At the r²SCAN level, GaNiPdBa [R3m, no. 160] shows a formation energy of -0.5 eV/atom.